Calculated properties

crystal, symmetry, system, method, remark, result
bixbyite diindium trioxide, #206, "(Oᵢ–Ti_In) defect complex, defect charge +1, C1 point symmetry", PBEsol at r²SCAN's lattice, -, O–O bond length at the defect 1.453 Å
ordered Hf₀.₅Zr₀.₅O₂, #7, "(Oᵢ–Oᵢ) defect complex, orthorhombic (polar), (001) planes occupied alternately by Hf and Zr, defect charge +2, O site with CN = 3, C1 local symmetry", HSE06 at r²SCAN's lattice, the structure may be metastable in r2SCAN, "bond length O-O (the 3rd shortest at the defect, 96-site cell, one k-point) 1.438 Å; O-O bond length at the defect, 2nd shortest, in a 96-site cell sampled at a single k-point 1.433 Å; length of the defect's shortest oxygen–oxygen bond in a supercell of 96 sites with one k-point 1.428 Å"